Computed values

Within r2SCAN ΔSCF on r2SCAN+rVV10 geometries, a surface Ir atom (bonded to 9 Ir, and to Cl of the adsorbate; level with the adsorbate-free surface's top heavy atom; one of 6 alike) beside the adsorbed product of the step SiH2Cl* → SiH2* + Cl* (earlier: SiH2Cl2 dissociates at its bond to Cl) on clean (111) surface of iridium (adsorbed at a surface density of 0.98 × 10¹⁴ per cm²) (remark: its lab check passed, but had no case like this; one H had left the Si atom beforehand, which the equation doesn't show; the product may have lower forms) is found to have a core-level Ir 4f7/2 binding energy (from the Fermi level, calibrated to one measured line) of 60.44 eV, a core-level Ir 4f7/2 binding-energy shift (relative to the substrate's own line) of -0.37 eV, an initial-state part of the Ir 4f7/2 shift (relative to the substrate's own line) of -0.35 eV and a final-state (screening) part of the Ir 4f7/2 shift (relative to the substrate's own line) of -0.02 eV.